When Zn3MgNa2Rb2P4 (Fmm2) is calculated with DFT (PBEsol), the electron band mass is 0.12 m_e.